Computed values

## LuY2Fe3Co6 [#166]
SevenNet-0 (machine-learned potential) results
remark: doubtful: the cell and its end members may not have kept one structure
energy of mixing from LuY2Fe9 and LuY2Co9 in the R-3m structure: -27.31 meV/atom